Simulation summary

crystal  symmetry  functional  remark  formation enthalpy [eV atom⁻¹]
Ba₂PtNiSb₂  P6̄m2  DFT (PBEsol)  -  -0.76
MnFe₃In₄  P4/mmm  r2SCAN+rVV10  doubtful: it relaxed to a cell whose proportions differ from the given one's by over 8%  0.19